1. model 4 of SiO2 on polar 4H-SiC surfaces, mean line of the regular O atoms inside the amorphous SiO2 in a stack: PBEsol on HSE06 geometries (remark: one small model of the interface) standard deviation of the site-resolved initial-state O 1s XPS shifts 0.15 eV
2. amorphous mixed oxide of indium, gallium and zinc in the atomic proportions 1:3:2, O atom (bonded to 1 Ga and 2 Zn; 3.25 Å from the defect) at interstitial H (charge -1; as H on metal; nearest metals Zn at 1.7 Å, Zn at 2.1 Å, Ga at 2.5 Å, In at 3.2 Å and Zn at 3.4 Å): HSE06 on r2SCAN geometries (remark: such values missed their lab check; a learned potential made the glass; usually not the lowest form at this charge; the sign means little, as η is near 1) ¹⁷O NMR quadrupolar coupling parameter C_Q 3.51 MHz
3. gas-phase electron-impact dissociative ionization Ir(SiH3)(CO) + e⁻ → Ir(SiH3)⁺ (rearranged) + CO + 2e⁻: CCSD(T)//ωB97X-D3(BJ) (remark: not checked against measurements) reaction threshold energy from thermochemistry at 0 K 9.60 eV
4. phosphosilicate glass with one P to eight Si (modelled as Si32P4O74), one Kr atom, at one cell's lowest site, centred 3.29 Å from the nearest atom of the undisturbed glass, closest contact Kr to O 3.32 Å, at rest: r2SCAN+rVV10 (remark: the glass is a bond-switching model) harmonic vibrational frequency of the guest's highest mode with the glass atoms frozen 60 cm⁻¹, 2nd largest harmonic wavenumber of the guest species with the host immobilized 40 cm⁻¹, harmonic vibrational frequency of the guest's 3rd highest mode with the glass atoms frozen 30 cm⁻¹
5. gas-phase reaction GeH3I → GeH3 + I: a collision-limit estimate on r2SCAN-D4//PBE0-D3(BJ) (remark: not checked against measurements) maximum possible log10 k∞ at 200 °C, k∞ in s⁻¹ -13.2, maximum possible log10 k∞ at 300 °C, k∞ in s⁻¹ -8.1, maximum possible log10 k∞ at 400 °C, k∞ in s⁻¹ -4.5
6. amorphous Ga-Zn oxide (Ga:Zn = 2:1), O atom (bonded to 4 Ga; 3.21 Å from the defect) at interstitial H (charge +1; as a hydroxyl; nearest metals Ga at 2.4 Å, Zn at 2.5 Å, Zn at 2.5 Å, Ga at 2.7 Å and Ga at 2.8 Å): LAK on r2SCAN geometries (remark: such values missed their lab check; a learned potential made the glass) ¹⁷O NMR quadrupolar coupling parameter C_Q 3.37 MHz
7. gas-phase ion-pair formation e⁻ + SbCl2(NHMe) → SbCl(NHMe)⁺ + Cl⁻ + e⁻: ωB97M-V//ωB97X-D3(BJ) (remark: not checked against measurements) reaction threshold energy from thermochemistry at 0 K 6.97 eV
8. gallium antimonide (GaSb) (space group F-43m), Si_Sb at the (111) CTB, twinned by rotation, not reflection, net charge -1: r2SCAN (remark: not checked against measurements) dopant segregation energy at the site closest to the fault plane, taken from the side of the polar fault with the lower dopant energy, negative values meaning segregation is favored 0.043 eV, dopant segregation energy at the most favorable site near the fault, taken from the side of the polar fault with the lower dopant energy, negative values meaning segregation is favored 0.000 eV
9. ligand redistribution Ir(CH2CHCH2)(CO)3(g) + AlH3(g) → IrH(CO)3(g) + AlH2(CH2CHCH2)(g): ωB97X-D3(BJ) Ir–C bond distance (reacting bond, first reactant) 2.13 Å, Mayer bond order of the reacting Ir-C bond in the first reactant 1.79, Hirshfeld stockholder charge of the first reactant's iridium atom 0.07 e, Al–H interatomic distance for the bond undergoing reaction in the second reactant 1.59 Å, Mayer bond order in reactant 2 of the Al–H bond involved in the reaction 0.95, Hirshfeld partial charge on the Al atom of the second reactant 0.49 e
10. copper at the Σ3 (112)[1-10] symmetric tilt grain boundary in fcc aluminum, areal solute density 1/0.78 nm⁻²: r2SCAN (remark: this method missed its lab check) min E_seg vs. substitutional solute in bulk Al (E_seg < 0: segregation favored) -0.24 eV
11. Na_i in amorphous Ti37Al27C36, geometry-optimized from the largest cavities, site average: PBEsol on r2SCAN geometries (remark: not checked against measurements; a learned potential made the glass; the glass settled further at some sites) solution energy relative to bulk Na 1.84 eV
12. yttrium-doped HfO2 in the polar Pca2_1 phase, Y on 12.5% of cation sites with compensating V_O on 3.12% of O sites, zero stress, single Hf28Y4O62 SQS cell, homogeneous polarization switching with polar and spacer layers interchanged: r2SCAN+rVV10 (remark: this method missed its lab check; real films switch at far lower fields) ideal coercive field from the steepest point of the switching energy profile, forward 9.5 MV/cm, Ec (intrinsic, max. path slope, backward) 3.5 MV/cm
13. reduced-density amorphous InGaZnO4 (ρ = 5.53 g cm⁻³), O atom (bonded to 3 In and 1 Zn at 1.97 to 2.24 Å), melt-quench model no. 7, without defects: HSE06 on r2SCAN geometries (remark: such values missed their lab check; a learned potential made the glass) ¹⁷O NMR quadrupolar coupling parameter C_Q -2.45 MHz
14. densified amorphous SiO2, one CH4 molecule, at one cell's lowest site, centred 2.84 Å from the nearest atom of the undisturbed glass, closest contact H to O 2.25 Å, at rest: r2SCAN+rVV10 (remark: the glass is a bond-switching model) 7th highest harmonic frequency of the guest (host atoms fixed) 1330 cm⁻¹, 8th highest harmonic frequency of the guest (host atoms fixed) 1330 cm⁻¹, 9th highest harmonic frequency of the guest (host atoms fixed) 1320 cm⁻¹, 10th highest harmonic frequency of the guest (host atoms fixed) 370 cm⁻¹, 11th highest harmonic frequency of the guest (host atoms fixed) 350 cm⁻¹, 12th highest harmonic frequency of the guest (host atoms fixed) 280 cm⁻¹
15. clean 2×1-reconstructed Si(001) surface, gain peak (mostly the Si-H stretch of SiH bonded to three Si) in the infrared difference spectrum (after less before, reacting groups only, field normal to the surface, 20 cm-1 line width) of the step SiH3Cl(g) → SiH2Cl* + H* (at the two atoms of one dimer (bare Si and bare Si)), simulation cell of 2.4 nm²: r2SCAN+rVV10 (remark: not checked against measurements; this method's intensities are noisy on Si and Ge, and weak ones by twofold or more; the product may have lower forms) increase in IIR per cell, reported as one line of the same peak amplitude 6.7 km/mol
16. gaseous Mo(EtCp)2H2⁻, doublet, anion of: bis(ethylcyclopentadienyl)dihydridomolybdenum: ωB97X-D3(BJ) (remark: the ion is at best metastable) Mo partial atomic charge (Hirshfeld) 0.33 e, Hirshfeld charge on each ethylcyclopentadienyl ligand -0.51 e, net Hirshfeld charge on each monatomic H ligand of the central Mo -0.15 e, Hirshfeld spin density on Mo 0.67, lowest Hirshfeld spin population on one ethylcyclopentadienyl ligand 0.13, highest Hirshfeld spin population on one ethylcyclopentadienyl ligand 0.20
17. amorphous mixed oxide of indium, gallium and zinc in the atomic proportions 5:1:3, Zn atom (bonded to 4 O at 1.93 to 2.01 Å), melt-quench model no. 4, without defects: HSE06 on r2SCAN geometries (remark: such values missed their lab check; a learned potential made the glass; the sign means little, as η is near 1) C_Q (e²qQ/h) of ⁶⁷Zn -13.5 MHz
18. a free-standing (100) film of 8 cation layers cut from anatase (I41/amd) TiO2, 2×1 cell, with 4 H2O taken up on each face per 72 Å² cell: r2SCAN+rVV10 (remark: not checked against measurements) average Bader charge on the cations of cation plane 1, counting inwards from the surface (mean of the two sides) 2.35 e, average Bader charge on the cations of cation plane 2, counting inwards from the surface (mean of the two sides) 2.35 e, average Bader charge on the cations of cation plane 3, counting inwards from the surface (mean of the two sides) 2.36 e, average Bader charge on the cations of cation plane 4, counting inwards from the surface (mean of the two sides) 2.36 e
19. amorphous In-Zn oxide (In:Zn = 1:5), Zn atom (bonded to 4 O; 3.84 Å from the defect) at interstitial H (charge +1; as a hydroxyl; nearest metals Zn at 2.4 Å, In at 2.8 Å, Zn at 2.8 Å, Zn at 2.8 Å and In at 2.9 Å): LAK on r2SCAN geometries (remark: such values missed their lab check; a learned potential made the glass; includes a lasting rearrangement of the glass) C_Q (e²qQ/h) of ⁶⁷Zn -24.6 MHz
20. adsorbate-free Mo(110) against non-crystalline Si3N4 with 4.3 NH2 and 4.3 NH per square nanometre, initial uptake of MoCl5 after the inhibitor aniline (100 Pa; a full layer wherever it stays), precursor pressure of 10 Pa: transition-state theory on r2SCAN+rVV10 (no better than guessing on published processes) (remark: this method missed its lab check on sticking probabilities; first steps on ideal surfaces, not a film's selectivity; one patch of a glass that a learned potential made; the limits are for a further step that takes 1 s or no time; the slab has a lower form; this approach missed its lab check on selectivity; uptake on Si3N4 may be too high) lower limit of log10 r_uptake(Mo(110)) − log10 r_uptake(Si3N4) at 400 °C -1.7, lower limit of log10 r_uptake(Mo(110)) − log10 r_uptake(Si3N4) at 550 °C -1.8, upper limit of the log10 uptake-rate ratio Mo(110)/Si3N4 at 400 °C 0.1, upper limit of the log10 uptake-rate ratio Mo(110)/Si3N4 at 550 °C 0.5
21. molybdenum disilicide (MoSi2) (space group I4/mmm), molybdenum-site nickel: r2SCAN + defect scattering theory (remark: not checked against measurements; only the initial slope, as a whole at.% may add far less) Tr(Δρ0)/(3c) (c → 0) 91.6 μΩ cm per at.%, specific residual resistivity along the a axis (dilute limit) 122 μΩ cm per at.%, Δρ0,c per at.% in the dilute limit 30.1 μΩ cm per at.%
22. Si-terminated C49-TiSi2(021) (lattice parameters a < c < b) covered with atomic fluorine, A = 1.36 nm²: optB88-vdW//rev-vdW-DF2 (remark: not checked against measurements; the surface itself rearranges; lies above a mixture of thinner and denser layers in rev-vdW-DF2; may be far too high, as forms that rebuild the surface were set aside) E_form per adsorbate (mean, 14.7 nm⁻², F2(g) reference) -4.01 eV
23. LiBi (space group P4/mmm): RPBE unit-cell edge length a 3.3991 Å, c-axis length 4.2962 Å [expt.: a = 3.368, c = 4.256 Å (tetragonal)]
24. Cu(110) slab, initially bare, with N surface coverage of 8.4 atoms per square nanometre, cell area 0.72 nm²: r2SCAN+rVV10 (remark: a rebuilt layer, which a real surface needn't reach) Q_Bader (mean) of added N bound to 4 Cu -1.20 e, mean N-Cu bond length for added N bonded to 4 Cu 1.826 Å
25. substitutional Ge at the Ta site 1.2 Å below the Si-terminated TaSi2(10-12) surface, Ge moves off-site on relaxation: RPBE on rescaled rev-vdW-DF2 geometries (remark: the same calculation in rev-vdW-DF2 missed its lab check on pure metals) substitution energy of Ge for Ta relative to bulk Ge and bulk Ta 2.01 eV, segregation energy E_seg with respect to the same type of site at a depth of 4.2 Å (negative if this site is favoured) -2.29 eV
26. polar dissociation of an isolated CH3CHF2 molecule by electron impact to isomerized CHF2CH2⁺ and H⁻, parent molecule: 1,1-difluoroethane: B2GP-PLYP-D3(BJ)//ωB97X-D3(BJ) (remark: not checked against measurements) reaction threshold energy from thermochemistry at 0 K 11.43 eV
27. H2O2 adsorbed on β-Si3N4(0001) with 6.0 F and 6.0 NH per nm², coverage 0.67 per nm², intact: r2SCAN+rVV10 slab deformation energy 0.05 eV, deformation energy of the adsorbate 0.00 eV, interaction energy between the deformed adsorbate and the deformed surface -0.64 eV, dispersion component of the adsorption energy from the nonlocal correlation functional -0.16 eV, adsorption ΔZPE 0.07 eV, maximum harmonic frequency of the adsorbate 3740 cm⁻¹
28. non-crystalline SiCN hydrogenated to 39 at.% H (cell formula Si36N22C28H54), one Xe atom: transition-state theory on r2SCAN on r2SCAN+rVV10 geometries (remark: not checked against measurements; the glass is a bond-switching model; uncertain by an order of magnitude or more; a real film may be far more permeable) log₁₀[P/(mol m⁻¹ s⁻¹ Pa⁻¹)] for the dilute gas at 25 °C, 5-cell median -45.3, log₁₀[P/(mol m⁻¹ s⁻¹ Pa⁻¹)] for the dilute gas at 200 °C, 5-cell median -33.9, log₁₀[P/(mol m⁻¹ s⁻¹ Pa⁻¹)] for the dilute gas at 400 °C, 5-cell median -28.1
29. gas-phase reaction SiH3N(C(CH3)(NCH3))(CH3) → SiHN(C(CH3)(NCH3))(CH3) + H2: ωB97M-V//PBE0-D3(BJ) (remark: this method missed its lab check on main-group barriers) one-step enthalpy of activation, 298 K 239.4 kJ mol⁻¹
30. third transition state in the aqueous cleavage of the Ge-O bond of Ge(OH)2F-OSiH3 (a cluster model of SiGe's oxide) by HF with H3O⁺, 3 further explicit waters, etchant at 1 mol/L, its parts already together, associative path; at this point: Ge-O forms and H transfer: ωB97M-V/SMD//B3LYP-D4 Wiberg bond index of the Ge–O bond to the leaving group 0.71, central Ge atomic charge (IAO) 1.82 e, IAO charge on the leaving O -0.99 e, forming-bond Ge–O Wiberg index 0.08
31. dissociative attachment process e + RuH(PF3)2 → H + Ru(PF3)2⁻ in the gas phase: r2SCAN-D4//ωB97X-D3(BJ) (remark: not checked against measurements) reaction threshold energy from thermochemistry at 0 K 0.88 eV
32. rock salt-type GaN:Ca,Ti (12.5% Ca, 12.5% Ti, relative to all cations), zero stress, one Ga36Ca6Ti6N48 special quasirandom structure (SQS): r2SCAN+rVV10 (remark: not checked against measurements) cell parameter a 4.401 Å